1. monoclinic ZrO2 [P21/c]: DFT (r2SCAN) (remark: the longest shear waves are probably too slow) direction-averaged slow transverse sound speed 3.60 km/s, direction-averaged fast transverse sound speed 4.37 km/s